Computed values

When the (105) surface of NaSrSmO3 (space group Imm2) is calculated with DFT (r2SCAN) (remark: may be polar), the surface energy is 0.81 J m-2.
We ran DFT (r2SCAN) on AuCu₁₁Sr₃CsO₁₆(110) surface (space group #12) (remark: may be polar) and found that its surface energy is 0.62 J m-2.
When Ti₂Mg₂C(0001) surface (space group #164) is calculated with DFT (r2SCAN), the surface energy is 0.98 J m-2.
We ran DFT (r2SCAN) on NbCsTeO₆(103) surface (space group #91) (remark: may be polar) and found that its surface energy is 1.16 J m-2.